1. hexagonal TaCo6Al (P-6m2, no. 187), neutral H at an interstitial site (H_i), 24-atom cell, μ_i = μ_i(pure element): PET-OMat-S (machine-learned potential) E_f -0.24 eV
2. rhombohedral V5Al2C3 (R-3m, no. 166), neutral C vacancy defect (Va_C) (site 2 of 2), 40-atom cell, μ_i = μ_i(pure element): PET-OMAD-S (machine-learned potential) E_f 1.46 eV